Crystal  Method  Result
B hop at Si(001)/SiO2 (interface model B, ε = -1.2%, path Sn→O→C, Sn in place of Si²⁺, C in place of Si³⁺, across site 19, θ(Si-O-Si) = 148°)  PET-MAD (a learned potential)  formation energy (reference: atom in c-Si) 2.09 eV; energy after the jump minus energy before -1.11 eV
O2 on O-covered Pt(111) (θ_O = 3/4 ML) at a strain of +2%  PET-MAD (a learned potential)  activation barrier for dissociation of O2 0.00 eV; dissociative chemisorption energy ΔE_diss of O2 -1.20 eV
oxygen on the W(110)-supported Mo monolayer following 3 L O2 exposure at 300 K  kinetic Monte Carlo on r2SCAN (VASP)  O coverage 0.094 ML
O2 on 1 ML Pd/Re(0001) at an oxygen coverage of 1/4 ML  PET-MAD (a learned potential)  activation barrier for dissociation of O2 0.00 eV; dissociative chemisorption energy ΔE_diss of O2 -1.85 eV
substitutional In on Si site 1 (2 Ge and 2 Si neighbors) in layer 3 of the a-Ti0.50(Si,Ge)0.50/Si0.5Ge0.5 interface (sample 9)  HSE06 + spin-orbit coupling  ΔE_seg (bulk reference) -0.726 eV; change in electron barrier height (ΔΦ_B,n) 0.541 eV
Se for Ge in the film (site 35, with 6 Ti and 2 Ge as neighbours) at a contact of amorphous Ti0.50(Si,Ge)0.50 on Si0.5Ge0.5, wide sample 10  r2SCAN (VASP, relaxed)  ΔE_seg (bulk reference) -2.54 eV; change in electron barrier height (ΔΦ_B,n) -0.0129 eV; ΔV on dopant incorporation -1.69 Å^3
substitutional Sn on Si site 7 (4 Ti, 2 Ge and 2 Si neighbors) in the amorphous Ti0.33(Si,Ge)0.67 contact layer on Si0.5Ge0.5 (sample 4)  a tunnelling model on r2SCAN (VASP, relaxed)  log10(ρc [Ω·cm²]) -9.17
Li hopping along O-Si⁴⁺-O at a Si(001)/SiO2 interface, model B (around 21: Si-O-Si 150° and 141°) at -1.5% strain with charge +1  r2SCAN (CP2K, relaxed)  energy after the jump minus energy before -0.592 eV; activation energy for migration 0.0118 eV
a Σ3(111) grain boundary in Cu with C in hole 1 and its roomy atom taken out and S for its tight atom, in a 4-fold cell  PET-MAD (a learned potential)  segregation energy per defect -0.0822 eV; grain boundary energy per unit area 0.707 J/m2; grain boundary excess volume 1.30 Å
sulfur diffusion via the O–Si⁴⁺–O path around site 21 (∠Si–O–Si = 150° and 141°) in model B of the -1.5%-strained Si(001)/SiO2 interface  PET-MAD (a learned potential)  energy after the jump minus energy before -0.748 eV; activation energy for migration 0.595 eV
O→Si⁴⁺→O hopping path of O in a-SiO2 (structure B, site 27, θ(Si–O–Si) = 128°, 129°)  HSE06  energy after the jump minus energy before 0.0261 eV; activation energy for migration 1.62 eV
oxygen adsorbed on W(110) after dosing 10 L O2 at 450 K  kinetic Monte Carlo on BEEF-vdW (VASP)  O coverage 0.65 ML
chemisorbed O on 1 ML of Re on Ru-covered Pt(111) strained by +1.5%  the mean of r2SCAN and BEEF-vdW  adsorption energy of atomic oxygen at 1/4 monolayer coverage -3.70 eV; differential E_ad of O (θ from 1/4 to 1/2 ML) -3.61 eV; energy of interchanging the first and second layers of the O-covered surface 0.042 eV/atom
(11-24) grain boundary in ruthenium doped interstitially with carbon at position 3  PET-MAD (a learned potential)  segregation energy per defect -0.199 eV; grain boundary excess volume 0.518 Å
Rh/Os/Pt(111) surface (one Rh layer) with adsorbed oxygen  PET-MAD (a learned potential)  adsorption energy of atomic oxygen at 1/4 monolayer coverage -2.76 eV; differential E_ad of O (θ from 1/4 to 1/2 ML) -2.30 eV; O adsorption energy (θ = 1/2 → 1 ML) -1.38 eV; perpendicular O–substrate stretch at θ = 1/4 ML 443 1/cm
Σ19(116) grain boundary in W, second form, with B in hole 1 and B in hole 2  PET-MAD (a learned potential)  segregation energy per defect -3.43 eV; grain boundary energy per unit area -0.727 J/m2; grain boundary excess volume 0.598 Å